Simulation summary

At the G₀W₀@r2SCAN level, Tl<sub>2</sub>ReTc<sub>3</sub>O<sub>16</sub> (P-1, No. 2) shows a computed G₀W₀ quasiparticle band gap of 3.92 eV. At the r2SCAN+rVV10 level, SrCaHf<sub>2</sub>O<sub>6</sub> (Pmn2<sub>1</sub>, No. 31) shows a computed E<sub>g</sub> of 4.95 eV. According to HSE06, as a correction to r2SCAN+rVV10, the (0001) facet of WSeS (P-3m1, No. 164) (remark: about 0.7 eV less on a face of like energy) has an ionization potential from the HSE06 hybrid functional of 5.38 eV and a HSE06 electron affinity of 4.27 eV. At the r²SCAN level, FeOs (Pm-3m) shows a shear modulus of 134 GPa and a Young's modulus of elasticity of 346 GPa. At the r2SCAN+rVV10 level, SrSb3S3Br5 (P1) shows a volume of 28.3 Å3/atom. At the r²SCAN level, the (013) surface of RhPt3Sb4 (P2/m) shows a surface energy per unit area of 0.77 J m⁻². At the r2SCAN+rVV10 level, Sr<sub>4</sub>Th<sub>8</sub>Sn<sub>3</sub>Bi<sub>4</sub>Sb<sub>5</sub> (P6<sub>3</sub>mc, No. 186) shows a bulk modulus B of 56 GPa. At the r2SCAN+rVV10 level, Ca<sub>3</sub>Sc<sub>8</sub>In<sub>3</sub>S<sub>16</sub> (C2/m, No. 12) shows a bulk modulus B of 60 GPa. At the r²SCAN level, santarosaite (copper(II) metaborate) shows a crystal density of 4.01 g cm⁻³, an energy relative to the most stable decomposition products of -49 meV atom⁻¹ and a cohesive energy (E<sub>coh</sub>) of 6.04 eV atom⁻¹. As measured, it has a density of 3.86 g/cm³ (powder). At the PBEsol with ACBN0's U's level, ilmenite-type CuVO<sub>3</sub> (R-3, No. 148) shows a mean ACBN0 U_p of the most electronegative anion of 6.9 eV. According to HSE06, as a correction to r2SCAN+rVV10, the (010) facet of NiMnF<sub>8</sub> (P2/c, No. 13) has an ionization potential from the HSE06 hybrid functional of 11.77 eV and an E<sub>vac</sub> − E<sub>CBM</sub> (HSE06, most stable face) of 8.74 eV. According to r²SCAN, CaNiGe<sub>3</sub> (I4mm, No. 107) has a crystal density of 5.83 g cm⁻³, an energy relative to the most stable decomposition products of 15 meV atom⁻¹, a cohesive energy (E<sub>coh</sub>) of 4.12 eV atom⁻¹ and a Fermi-level density of states of 0.31 per eV per atom.